CaGa4O7 (space group C2/c) was studied in SevenNet-0 (machine-learned potential), where its formation energy equals -2.1 eV per atom.
hexagonal TiNbAlC (space group P6_3mc, no. 186) was studied in PBEsol+SOC (remark: doubtful: it includes the strain energy of another functional's geometry), where its formation energy equals -0.7 eV per atom.
Within WC, hexagonal NaCuS (space group P6_3/mmc, no. 194) is found to have a formation energy of -0.7 eV per atom.
Within HSE06, YRh2NiB (space group P4/mmm) is found to have a formation energy of -0.9 eV per atom.
Within vdW-DF2, tetragonal Sc3FeRh2 (space group P4/mmm, no. 123) (remark: doubtful: it includes the strain energy of another functional's geometry) is found to have a formation energy of -0.7 eV per atom.
orthorhombic Si2Ge3C (space group Imm2, no. 44) was studied in LDA, where its formation energy equals 0.3 eV per atom.
Within r²SCAN, cubic Ca2AlAsO6 (space group Fm-3m, no. 225) is found to have a formation energy of -2.7 eV per atom.
Within HSE06, W2Mo2SSe7 (space group P3m1) (remark: doubtful: it includes the strain energy of another functional's geometry) is found to have a formation energy of -0.7 eV per atom.